- Ti<sub>2</sub>CaSrO<sub>6</sub> (space group R3, No. 146): MS-B86bl energy relative to the composition-weighted average of CaTiO<sub>3</sub> and SrTiO<sub>3</sub> in their R-3 forms 0.837 meV per atom